## BaP (space group Pbca)
r2SCAN+rVV10 results
dE_g/dP: -50.1 meV/GPa
calculated ∂E_g/∂(ln V): 1.93 eV
calculated hydrostatic deformation potential of the lowest direct gap (dE/d ln V): 1.47 eV
bulk modulus: 38.5 GPa

## Y2Ag2Zn3 (space group C2/m)
r2SCAN results
C44: 44.3 GPa
C55: 24.7 GPa
C66: 29.3 GPa
C15: 4.6 GPa
C25: -3.9 GPa
C35: -4.8 GPa

## Rb2Ce(BO3)2 (space group R-3m, rhombohedral)
HSE06 results
calculated min. direct gap: 3.12 eV
calculated E_g^SOC: 3.04 eV

## Mg4Te3S (space group Pmm2)
r2SCAN+rVV10 shifted to the HSE06 gap results
refractive index for 589 nm light polarised parallel to the a-axis: 2.33
refractive index n along [010] at λ = 589 nm: 2.35
refractive index at 589 nm for light polarized along c: 2.35